Formula	Symmetry	Theory	Bulk modulus B_0 [GPa]
Al8Mn3O16Zn	P-4m2	r²SCAN+U	203
Al3Ba3Ge2Si	P-62m	r²SCAN+rVV10	51
HfMn2O6	P-31m	r²SCAN+U	237
AgSe2Tm	P-3m1	DFT-r2SCAN	64
Au3Co2FeO6	C2/m	r²SCAN+U	183
B4MgN4Ti5	R-3m	DFT-r2SCAN	251
Cr3Mo8N12	P-31m	DFT-r2SCAN	317
chalcopyrite GeMgSb2	-	r²SCAN+rVV10	46